First-principles data

[RPBE ΔSCF on r2SCAN+rVV10 geometries] Ir(111) slab with a p(2×2) array of O adatoms in threefold fcc positions (¼ monolayer), surface Ir atom (bonded to 9 Ir, and to N of the adsorbate; 1.2 Å below the adsorbate-free surface's top heavy atom) beside intact adsorbed NH, surface concentration Γ = 0.98 nm⁻²: Ir 4f7/2 core-level binding energy relative to E_F (calibrated against one experimental peak) = 60.50 eV, Ir 4f7/2 relative binding energy (substrate line set to zero) = -0.31 eV